Computed values

Formula  Symmetry  System  Theory  Nearest-neighbour Nb–Te distance, charge state +2 [angstrom]  Δr(Nb) from the lattice site, q = +2 [angstrom]  Nearest-neighbour Nb–Te distance, charge state +1 [angstrom]  Δr(Nb) from the lattice site, q = +1 [angstrom]  Nearest-neighbour Nb–Te distance, charge state 0 [angstrom]  Δr(Nb) from the lattice site, q = 0 [angstrom]
Mg3CdTe4  P-43m  Nb atom occupying a Mg lattice site (Nb_Mg), atomically ordered alloy  DD-RSH-CAM  2.68  0.01  2.74  0.01  2.82  0.16